DFT-r2SCAN predicts that an O atom (bonded to 1 In, 1 Ga and 1 Zn at 1.81 to 2.04 Å) in amorphous In-Ga-Zn oxide (In:Ga:Zn = 1:3:2) (defect-free, quenched sample 1) (remark: such values missed their lab check; a learned potential made the glass) has a ¹⁷O quadrupole coupling constant (C_Q) of 4.47 MHz and a η$_Q$ of 0.74. DFT-r2SCAN predicts that an O atom (bonded to 2 In, 1 Ga and 2 Zn; to 1 In, 1 Ga and 2 Zn without the defect; 2.51 Å from the defect) at an O vacancy holding one H (charge -1; as H on metal; the missing O was bonded to 3 In and 1 Ga; nearest metals Ga at 2.0 Å, In at 2.2 Å, In at 2.3 Å, In at 2.7 Å and In at 3.0 Å) in amorphous InGaZnO$_4$ with a low mass density of 5.53 g cm⁻³ (remark: such values missed their lab check; a learned potential made the glass; metals trap two of the electrons, and in HSE06 such forms are almost never as stable as charge +1) has a ¹⁷O quadrupole coupling constant (C_Q) of -0.88 MHz and a η$_Q$ of 0.60. LAK on r²SCAN geometries predicts that an O atom (bonded to 4 In; 2.75 Å from the defect) at an O vacancy (charge +2; the missing O was bonded to 4 In; nearest metals In at 2.5 Å, In at 2.6 Å, In at 2.6 Å, In at 2.8 Å and In at 3.3 Å) in non-crystalline In$_2$O$_3$ (remark: such values missed their lab check; a learned potential made the glass) has a ¹⁷O quadrupole coupling constant (C_Q) of 3.31 MHz. LAK on r²SCAN geometries predicts that an O atom (bonded to 3 In and 1 Ga at 2.09 to 2.24 Å) in a-In–Ga–Zn–O with cation ratio In:Ga:Zn = 10:1:1 (undefected host, quenched structure no. 4) (remark: such values missed their lab check; a learned potential made the glass; the sign means little, as η is near 1) has a ¹⁷O quadrupole coupling constant (C_Q) of 1.93 MHz. HSE06 on r²SCAN geometries predicts that an O atom (bonded to 2 Ga and 1 Zn; 2.68 Å from the defect) at interstitial H (charge -1; as H on metal; nearest metals Ga at 1.8 Å, In at 1.8 Å, Zn at 2.5 Å, In at 2.8 Å and Ga at 2.8 Å) in amorphous In-Ga-Zn oxide (In:Ga:Zn = 4:2:3) (remark: such values missed their lab check; a learned potential made the glass; usually not the lowest form at this charge) has a ¹⁷O quadrupole coupling constant (C_Q) of 6.00 MHz. HSE06 on r²SCAN geometries predicts that an O atom (bonded to 2 In and 2 Zn; 3.26 Å from the defect) at interstitial H (charge +1; as a hydroxyl; nearest metals Zn at 2.3 Å, Ga at 2.4 Å, Zn at 2.9 Å, Zn at 3.0 Å and In at 3.0 Å) in amorphous In-Ga-Zn oxide (In:Ga:Zn = 2:1:1) (remark: such values missed their lab check; a learned potential made the glass; the structure isn't a minimum in HSE06) has a ¹⁷O quadrupole coupling constant (C_Q) of -1.34 MHz. HSE06 on r²SCAN geometries predicts that an O atom (bonded to 1 In and 2 Ga; to 1 In and 3 Ga without the defect; 3.74 Å from the defect) at interstitial H (charge -1; as a hydroxyl; nearest metals Ga at 2.4 Å, Ga at 2.5 Å, In at 2.7 Å, Ga at 2.8 Å and In at 3.0 Å) in amorphous indium gallium oxide with an atomic In:Ga ratio of 3:1 (remark: such values missed their lab check; a learned potential made the glass; it may ionize in a larger cell; metals trap two of the electrons, and in HSE06 such forms are almost never as stable as charge +1; includes a lasting rearrangement of the glass) has a ¹⁷O quadrupole coupling constant (C_Q) of -5.14 MHz. r²SCAN with semicore states gives an O atom (bonded to 2 Ga and 1 Zn at 1.83 to 1.95 Å) in amorphous In-Ga-Zn oxide (In:Ga:Zn = 1:2:1) (defect-free, quenched sample 2) (remark: such values missed their lab check; a learned potential made the glass) a ¹⁷O quadrupole coupling constant (C_Q) of 3.90 MHz. DFT-r2SCAN gives an O atom (bonded to 2 In and 1 Zn; 3.43 Å from the defect) at interstitial H (charge -1; as a hydroxyl; nearest metals In at 2.6 Å, In at 2.6 Å, Zn at 2.7 Å, Zn at 2.8 Å and Zn at 3.0 Å) in a-In–Ga–Zn–O with cation ratio In:Ga:Zn = 2:1:2 (remark: such values missed their lab check; a learned potential made the glass; it may ionize in a larger cell; metals trap two of the electrons, and in HSE06 such forms are almost never as stable as charge +1; includes a lasting rearrangement of the glass) a ¹⁷O quadrupole coupling constant (C_Q) of 5.49 MHz and a η$_Q$ of 0.12. HSE06 on r²SCAN geometries predicts that an O atom (bonded to 1 In and 3 Zn at 1.94 to 2.12 Å) in a-In–Ga–Zn–O with cation ratio In:Ga:Zn = 2:1:3 (undefected host, quenched structure no. 1) (remark: such values missed their lab check; a learned potential made the glass) has a ¹⁷O quadrupole coupling constant (C_Q) of 3.86 MHz. LAK on r²SCAN geometries predicts that an O atom (bonded to 2 In, 1 Ga and 1 Zn at 1.89 to 2.30 Å) in a-In–Ga–Zn–O with cation ratio In:Ga:Zn = 2:2:1 (undefected host, quenched structure no. 5) (remark: such values missed their lab check; a learned potential made the glass; the sign means little, as η is near 1) has a ¹⁷O quadrupole coupling constant (C_Q) of 2.27 MHz.